{"compound": "orthorhombic PtSi", "system": "uniaxially strained by -1% along [100]", "method": "PET-OMAD-S (machine-learned potential)", "elastic strain energy [meV per atom]": 0.637, "applied uniaxial stress (σ > 0 for tension) [GPa]": -1.389}
{"compound": "Al2NiPt", "space_group": "Pmn2_1, #31", "system": "ε_biax = +1% in the (100) plane", "method": "MACE-MPA-0 (machine-learned potential)", "elastic strain energy [meV per atom]": 1.274, "average of the two in-plane principal stresses (tension taken as positive) [GPa]": 1.403}
{"compound": "Sn2In3", "space_group": "Fmmm, #69", "system": "+2.4% (001) biaxial strain, out-of-plane dimension fixed", "method": "SevenNet-0 (machine-learned potential)", "remark": "doubtful: it relaxed to a cell whose proportions differ from the given one's by over 8%", "elastic strain energy [meV per atom]": 6.627, "average of the two in-plane principal stresses (tension taken as positive) [GPa]": 1.514}
{"compound": "LaAgSb2", "space_group": "P4/nmm", "system": "+2.4% biaxial strain in the (100) plane, other dimensions held", "method": "DFT-PBEsol", "elastic strain energy [meV per atom]": 13.56, "average of the two in-plane principal stresses (tension taken as positive) [GPa]": 3.379}
{"compound": "LiAsF6", "space_group": "R-3, #148", "system": "ε_biax = +2% in the (10-10) plane", "method": "CHGNet 0.3.0+D3(BJ) (machine-learned potential)", "elastic strain energy [meV per atom]": 1.455, "average of the two in-plane principal stresses (tension taken as positive) [GPa]": 0.952}
{"compound": "ordered GeS0.25Se1.75", "space_group": "C2, #5", "system": "+1.5% (010) biaxial strain, out-of-plane dimension fixed", "method": "PBE+D3(BJ)", "remark": "doubtful: it relaxed to a cell whose proportions differ from the given one's by over 8%", "elastic strain energy [meV per atom]": 2.491, "average of the two in-plane principal stresses (tension taken as positive) [GPa]": 0.976}
{"compound": "Ni3Co3Fe2", "space_group": "Pmmm, #47", "system": "uniaxially strained by -2.4% along [100]", "method": "MEAM (force field)", "elastic strain energy [meV per atom]": 3.728, "applied uniaxial stress (σ > 0 for tension) [GPa]": -4.321}
{"compound": "ordered MoS1.5Se0.5", "space_group": "P2_1/m, #11", "system": "+2.4% (001) biaxial strain, out-of-plane dimension fixed", "method": "GFN1-xTB (tight binding)", "remark": "doubtful: it relaxed to a cell whose proportions differ from the given one's by over 8%", "elastic strain energy [meV per atom]": 11.54, "average of the two in-plane principal stresses (tension taken as positive) [GPa]": 3.980}
{"compound": "NbZrHf2O8", "space_group": "Amm2, #38", "system": "uniaxially strained by +0.75% along [100]", "method": "PET-OMat-S (machine-learned potential)", "elastic strain energy [meV per atom]": 0.406, "applied uniaxial stress (σ > 0 for tension) [GPa]": 1.599}
{"compound": "SnSSe", "system": "2D form, +0.75% in-plane uniaxial strain perpendicular to the shortest lattice vector", "method": "CHGNet 0.3.0 (machine-learned potential)", "elastic strain energy [meV per atom]": 0.118, "in-plane uniaxial stress (+ tensile, − compressive) [N/m]": 0.118}
{"compound": "ordered AlP0.5As0.5", "space_group": "R3m, #160", "system": "ε_biax = +0.75% in the (11-20) plane", "method": "DFT-PBE", "elastic strain energy [meV per atom]": 1.223, "average of the two in-plane principal stresses (tension taken as positive) [GPa]": 1.169}
{"compound": "SnTi2Ba3O9", "space_group": "Cmmm, #65", "system": "uniaxially strained by -2.4% along [100]", "method": "rigid-ion Morse (force field)", "elastic strain energy [meV per atom]": 6.069, "applied uniaxial stress (σ > 0 for tension) [GPa]": -6.239}
{"compound": "AlGaAsSb", "space_group": "R3m, #160", "system": "shear strain of +1.5% between the [1-100] and [11-20] directions", "method": "DFT-PBEsol", "elastic strain energy [meV per atom]": 0.688, "τ_shear [GPa]": 0.574}
{"compound": "NiCo2", "space_group": "Cm, #8", "system": "uniaxially strained by +3% along [001]", "method": "EAM (force field)", "elastic strain energy [meV per atom]": 3.478, "applied uniaxial stress (σ > 0 for tension) [GPa]": 2.360}
{"compound": "HfPtS4", "space_group": "P2/m", "system": "-3.6% biaxial strain in the (100) plane, other dimensions held", "method": "SevenNet-0+D3(BJ) (machine-learned potential)", "elastic strain energy [meV per atom]": 27.13, "average of the two in-plane principal stresses (tension taken as positive) [GPa]": -7.077}
{"compound": "CdGeN2", "space_group": "P3m1, #156", "system": "ε_biax = +3% in the (10-10) plane", "method": "MACE-MPA-0 (machine-learned potential)", "elastic strain energy [meV per atom]": 17.14, "average of the two in-plane principal stresses (tension taken as positive) [GPa]": 6.454}
{"compound": "Hf5CN4", "space_group": "R-3m, #166", "system": "+3% (0001) biaxial strain, out-of-plane dimension fixed", "method": "DFT-PBEsol", "remark": "doubtful", "elastic strain energy [meV per atom]": 39.65}
{"compound": "Al2PSb", "space_group": "R3m", "system": "+2% biaxial strain in the (0001) plane", "method": "PET-OMat-S (machine-learned potential)", "elastic strain energy [meV per atom]": 7.918, "average of the two in-plane principal stresses (tension taken as positive) [GPa]": 2.474}
{"compound": "MoTiN2O2", "space_group": "C2/m, #12", "system": "+1% (010) biaxial strain, out-of-plane dimension fixed", "method": "DFT-PBEsol", "elastic strain energy [meV per atom]": 2.996, "average of the two in-plane principal stresses (tension taken as positive) [GPa]": 4.146}
{"compound": "InGa3As4", "space_group": "P-43m", "system": "-1.2% biaxial strain in the (001) plane", "method": "DFT (LDA)", "remark": "doubtful: it includes the strain energy of another functional's geometry", "elastic strain energy [meV per atom]": 0.635}
{"compound": "SnMgN2", "space_group": "R3m, #160", "system": "ε_biax = +1% in the (11-20) plane", "method": "DFT-PBEsol", "elastic strain energy [meV per atom]": 1.943, "average of the two in-plane principal stresses (tension taken as positive) [GPa]": 2.362}
{"compound": "ordered HgS0.6Se0.4", "space_group": "R3m, #160", "system": "ε_biax = +1% in the (0001) plane", "method": "MACE-MPA-0+D3(BJ) (machine-learned potential)", "elastic strain energy [meV per atom]": 1.293, "average of the two in-plane principal stresses (tension taken as positive) [GPa]": 0.753}
{"compound": "VY2PO8", "space_group": "I-4m2, #119", "system": "ε_biax = -1% in the (001) plane", "method": "PET-OMat-S (machine-learned potential)", "elastic strain energy [meV per atom]": 1.794, "average of the two in-plane principal stresses (tension taken as positive) [GPa]": -2.264}
{"compound": "Ni3PtCo2Fe2", "space_group": "P4mm, #99", "system": "under uniaxial strain of -3% in the [001] direction, other dimensions fixed", "method": "MACE-MPA-0 (machine-learned potential)", "elastic strain energy [meV per atom]": 8.905, "applied uniaxial stress (σ > 0 for tension) [GPa]": -8.316}
{"compound": "SnMgGe2Sb4", "space_group": "Cm, #8", "system": "uniaxially strained by +3% along [010]", "method": "DFT-PBE", "remark": "doubtful", "elastic strain energy [meV per atom]": 5.617}
{"compound": "Sc2S3", "space_group": "C2/m, #12", "system": "uniaxially strained by +1% along [010]", "method": "DFT-PBE", "elastic strain energy [meV per atom]": 0.646, "applied uniaxial stress (σ > 0 for tension) [GPa]": 1.062}
{"compound": "AlGa3N2As2", "space_group": "Cmm2, #35", "system": "ε_biax = +2% in the (001) plane", "method": "MACE-MPA-0 (machine-learned potential)", "remark": "doubtful: it relaxed to a cell whose proportions differ from the given one's by over 8%", "elastic strain energy [meV per atom]": 3.317, "average of the two in-plane principal stresses (tension taken as positive) [GPa]": 1.582}
{"compound": "Y2AgGe2", "space_group": "P4/mbm, #127", "system": "+2% (100) biaxial strain, out-of-plane dimension fixed", "method": "PET-OMAD-S (machine-learned potential)", "elastic strain energy [meV per atom]": 9.068, "average of the two in-plane principal stresses (tension taken as positive) [GPa]": 3.321}
{"compound": "WZ InP", "system": "uniaxially strained by +1% along [0001]", "method": "r2SCAN+D4", "elastic strain energy [meV per atom]": 0.958, "applied uniaxial stress (σ > 0 for tension) [GPa]": 1.208}
{"compound": "Ga2MnTi", "space_group": "Cmmm, #65", "system": "ε_biax = +2.25% in the (001) plane", "method": "SevenNet-l3i5 (machine-learned potential)", "elastic strain energy [meV per atom]": 4.393, "average of the two in-plane principal stresses (tension taken as positive) [GPa]": 1.957}
{"compound": "stishovite (SiO2)", "space_group": "P4_2/mnm, #136", "system": "shear strain of +3.6% between the [100] and [001] directions", "method": "BKS (force field)", "elastic strain energy [meV per atom]": 8.488, "τ_shear [GPa]": 9.895}
{"compound": "ScLiAs2O7", "space_group": "C2, #5", "system": "uniaxially strained by +1.2% along [100]", "method": "PET-OMAD-S (machine-learned potential)", "elastic strain energy [meV per atom]": 0.537, "applied uniaxial stress (σ > 0 for tension) [GPa]": 1.138}